Within DFT (LDA), In$_{3}$GaN$_{4}$ in No. 6 is found to have a theoretical energy separation between the highest filled and lowest empty states of 0.055 eV.
Within LAK, the neutral calcium vacancy in CaAgAs in No. 157 (simulation box of 27 atoms) is found to have a theoretical energy separation between the highest filled and lowest empty states of 0.000 eV.
The neutral silicon self-interstitial in Ge$_{3}$Si$_{2}$ in No. 166 (simulation box of 30 atoms) was studied in DFT (LDA), where its theoretical energy separation between the highest filled and lowest empty states equals 0.000 eV.
An antimony substitutional on selenium (site 3 of 3) in TeSe$_{5}$ in No. 5 (doped with 20% antimony) was studied in PBE+D3, where its theoretical energy separation between the highest filled and lowest empty states equals 0.000 eV.
Within vdW-DF-C09, Cd$_{2}$STe in No. 156 (with +3% equibiaxial strain parallel to (0001) in the ordered crystal's frame) is found to have a theoretical energy separation between the highest filled and lowest empty states of 0.192 eV.
Within DFT-PBE, a bismuth substitutional on tellurium in coloradoite (HgTe) (doped with 25% bismuth) is found to have a theoretical energy separation between the highest filled and lowest empty states of 0.000 eV.
A neutral Ge-on-Si antisite (site 3 of 3) in SnSiGe2 in P1 (24-atom cell) was studied in RPBE, where its theoretical energy separation between the highest filled and lowest empty states equals 0.033 eV.
Ge substituting for Ga (next to 4 As) in InGaPAs in P3m1 (1 in 9) was studied in DFT-PBEsol, where its theoretical energy separation between the highest filled and lowest empty states equals 0.000 eV.
SnGeSSe in No. 160 was studied in DFT (LDA) (remark: doubtful: it relaxed to a cell whose proportions differ from the given one's by over 8%), where its theoretical energy separation between the highest filled and lowest empty states equals 0.171 eV.
The neutral selenium vacancy in TlAlSSe in No. 160 (simulation box of 28 atoms) was studied in WC, where its theoretical energy separation between the highest filled and lowest empty states equals 0.000 eV.
Within DFT-HSE06, the neutral germanium vacancy (site 6 of 9) in Ge$_{3}$Si in No. 156 (simulation box of 48 atoms) (remark: doubtful: the moment doesn't fit the electron count, so bands are partly filled on this k-mesh) is found to have a theoretical energy separation between the highest filled and lowest empty states of 0.000 eV, a total spin moment m$_{s}$ of the cell of 0.994 μ_B and a max. atomic spin moment m$_{s}$ of 0.161 μ_B.
The neutral gallium vacancy (site 4 of 6) in Ga$_{2}$NP in No. 156 (simulation box of 36 atoms) was studied in DFT-r2SCAN, where its theoretical energy separation between the highest filled and lowest empty states equals 0.000 eV.